HSE06 on r2SCAN+rVV10 geometries gives Y in place of Hf paired with a vacancy of O at the 180° domain wall on (010) in polar orthorhombic (Pca21) HfO2 (with the tetragonal pattern kept and the polar layers in register, charge +1, defect at (0, 0, 0) and (0.25, -0.25, -0.25) of the non-polar parent's cell, 3-fold O site, one defect per 53 Å² of wall) (remark: not checked against measurements; uncorrected for its images' field, which can attract the wall; the defect changes its form as the wall passes) an abs(ΔE) between the two domains of 0.073 eV.
r2SCAN+rVV10 gives Gd_Hf–V_O complex at the 180° (010) domain wall in orthorhombic Pca2_1 HfO₂ (with tetragonal displacements continuing across the wall and no slip of the polar layers, defect associate of charge +1 occupying (0, 0, 0) and (0.25, -0.25, -0.25) in reduced coordinates of the nonpolar parent, 3-fold coordinated oxygen site, 53 Å² of wall per associate) (remark: not checked against measurements; the defect's form is only metastable; uncorrected for its images' field, which can attract the wall; the defect changes its form as the wall passes) an abs(ΔE) between the two domains of 0.177 eV.
r2SCAN on r2SCAN+rVV10 geometries gives La in place of Hf paired with a vacancy of O at the 180° domain wall on (010) in polar orthorhombic (Pca21) HfO2 (with the tetragonal pattern kept and the polar layers in register, charge +1, defect at (0, 0, 0) and (-0.25, -0.25, 0.25) of the non-polar parent's cell, 3-fold O site, one defect per 53 Å² of wall) (remark: not checked against measurements; the defect's form is only metastable; uncorrected for its images' field, which can attract the wall) an abs(ΔE) between the two domains of 0.457 eV.
HSE06 on r2SCAN+rVV10 geometries gives O-bound H⁺ at the 180° DW on (010) in o-HfO₂ (Pca2_1) (Pbca-like wall, tetragonal distortion reversed, polar layers in registry, charge state +1, defect at (0.25, 0.25, 0.25) in the nonpolar parent cell, 4-fold coordinated O site, one defect per 53 Å² of wall area) (remark: not checked against measurements; the proton changes its anion as the wall passes; uncorrected for its images' field, which can attract the wall; the defect changes its form as the wall passes) an abs(ΔE) between the two domains of 0.002 eV.